DFT results

Compound; Space group; System; Method; Remark; Result
AsGaInP; Pmm2, #25; -; HSE03; -; calculated band gap 0.98 eV
AlAs4GaIn2; Pm, #6; -; PET-OMAD-S (machine-learned potential); -; ΔEf -0.27 eV atom⁻¹
Zr4HfC2N3; I4/mmm; -; DFT-r2SCAN; -; average volume per atom 12.3 Å^3/atom
GaIn5Se6; -; 2D slab; HSE06@PBE; -; calculated Eg (direct) 2.514 eV
BiVO3; P4mm; -; DFT (LDA); doubtful: it includes the strain energy of another functional's geometry; ΔEf -1.84 eV atom⁻¹
AgMgSnZn; F-43m, #216; -; revPBE+D3(BJ); -; ΔEf -0.01 eV atom⁻¹
S3Se3Sn2Ti; -; 2D slab, uniaxial strain of +0.5% parallel to the shortest primitive vector; DFT-r2SCAN; -; "strain energy 0.146 meV per atom; σ2D (uniaxial, tensile positive) 0.296 N/m"
GeSSe; -; sheet; DFT-PBE; -; "unit-cell parameter a 3.540 Å; average nearest-neighbor distance 2.495 Å; out-of-plane distance between the outermost atoms 2.909 Å"
Pd2Ni2SnSi3; Pm; -; PET-OMat-S (machine-learned potential); -; average volume per atom 14.9 Å^3/atom
manganese phosphorus trisulfide (MnPS3); C2/m, #12; uniaxial strain ∥ [010]: +2.25%; r2SCAN+rVV10; -; net spin moment 0.00 μ_B/atom
CoFe2Ni5; Pmmm, #47; -; DFT-PBE; -; "DOS near EF (about ±0.2 eV) 0.651 states/eV per atom; electron spin polarization in an energy window around EF -51.38 %; largest local magnetic moment (spin contribution) 2.845 μB"
LuNaO6Ti2; Amm2, #38; -; DFT-PBE; -; average volume per atom 11.8 Å^3/atom
Mg3SSeTe; P3m1; -; DFT-PBEsol; -; average volume per atom 27.1 Å^3/atom
Ge3Si7; Cm, #8; +2% (100) biaxial strain, out-of-plane dimension fixed; DFT-PBE; -; electron band mass 0.26 m₀
Ga16Ni7Ti6; Fm-3m, #225; -; DFT-PBE; -; calculated band gap 0.00 eV
MnOsPtGa; R3m; +3% uniaxial strain along [0001]; PET-OMat-S (machine-learned potential); -; average volume per atom 14.6 Å^3/atom